DFT results

Si2H6 adsorbed on Ni/Si-terminated NiSi(111) precovered with 1.7 CH2CHCH2 per nm², 1.16 nm² cell / rev-vdW-DF2 (remark: an adsorbed state may be short-lived; it may split as it lands) / length of the longest Si-H bond within the adsorbed species: 1.51 Å / intramolecular Si–Si bond length of the adsorbed species: 2.35 Å